crystal; space group; method; formation energy from the elements [eV/atom]
BeCdO2; Pmn21; PBEsol; -1.78